compound; space group; case; theory; remark; result
cobalt interstitial in amorphous Ta3N5; -; average of the lowest-energy sites of the cells; DD-PBE0 on r²SCAN geometries; "not checked against measurements; a learned potential made the glass; an electronic state is unsure"; ε(+3/+2) − Ev 0.90 eV
non-crystalline Zr2Al2O7; -; reaction Zr-O + H2 → Zr-H + H-O of one molecule with one Zr-O bond, on average for 3 bonds taken as representative; r²SCAN on r²SCAN+rVV10 geometries; "the same calculation in r2SCAN+rVV10 missed its lab check on reaction energies; a learned potential made the glass; the search is unsure in glasses with a metal; at some sites the attacked bond doesn't fully break"; ΔrE relative to the infinitely separated molecule and glass, negative if exoergic 1.93 eV
diamond cubic silicon; Fd-3m; pair made of a substitutional Se atom and interstitial Ni, charge +1, spin 1/2, about Cs symmetry, nucleus: Si with 3 Si at 2.33 to 2.34 Å and 1 Se at 2.49 Å, with the most spin; PBEsol on HSE06 geometries; "probably depends on the cell's size; the isotropic part lacks core polarization"; "A_iso(²⁹Si) -20.0 MHz; anisotropic HF interaction constant b for ²⁹Si (defined by A∥ = a + 2b) -12.5 MHz"
low-density amorphous InGaZnO4 (5.53 g/cm³); -; "O atom (bonded to 1 In, 1 Ga and 2 Zn; 3.07 Å from the defect) at an O vacancy with one H 2.2 Å away (charge -1; as H on metal; the missing O was bonded to 2 In and 1 Ga; the metals nearest to the vacant site are In at 1.4 Å, In at 1.9 Å, Ga at 2.9 Å, Zn at 3.0 Å and Ga at 3.1 Å)"; DFT-r2SCAN; "not checked against measurements; a learned potential made the glass; it may ionize in a larger cell; metals trap two of the electrons, and in HSE06 such forms are almost never as stable as charge +1; without the cell's charged background, about 0.2 eV higher per unit of positive charge; with the core hole its sign may differ"; "initial-state oxygen 1s core-electron binding energy minus its mean value in the film without defects 0.43 eV; ΔEB(O 1s, initial state) with respect to the same site in the defect-free cell -0.06 eV"
gaseous Si(OH)(OtBu)3; -; name: tris(tert-butoxy)(hydroxy)silane; binary-encounter-Bethe (BEB) theory on G0W0 levels//ωB97X-D3(BJ); not checked against measurements; "Maxwellian EII rate coefficient at kT_e = 2 eV 6.5e-16 m³/s; Maxwellian EII rate coefficient at kT_e = 3 eV 6.5e-15 m³/s; Maxwellian EII rate coefficient at kT_e = 5 eV 4.9e-14 m³/s; Maxwellian EII rate coefficient at kT_e = 10 eV 2.8e-13 m³/s"
PtSe2 monolayer on a polar single-layer CuBiP2S6 substrate; -; PtSe2(√3×√3)/polar layer(1×1), interlayer twist 30°, polar layer strained to commensurability, its Cu side at the interface, its dipole toward the interface; HSE06 on r²SCAN+rVV10 geometries; not checked against measurements; computed electronic band gap 1.9 eV
aqueous reaction SiF3(CH=CH2) + H2O → CH2(=CH2) + SiF3(OH); -; 1 molar in pure water, molecules treated as undissociated, explicit solvent omitted; ωB97M-V/SMD//B3LYP-D4; checked against only a few measurements; "ΔG of reaction (25 °C) -91.5 kJ/mol; ΔE_elec of reaction -78.8 kJ/mol"
adsorbate-free Ge(100) with buckled Ge-Ge dimers in a p(2×2) arrangement; -; "N atom (in C6H18N3Sn; bonded to 2 C and Sn) of reacted Sn(NMe2)4 (split into C6H18N3Sn (on Ge) and C2H6N (on Ge)), at a coverage of 0.78/nm²"; r²SCAN on r²SCAN+rVV10 geometries; other products may be lower; "ground-state q_Bader(N) -1.32 e; final-state partial charge on N from Bader analysis, including the charge of the core hole -1.21 e; Bader electrons gained by the adsorbate upon core-hole creation (overestimates the charge transfer) 0.24"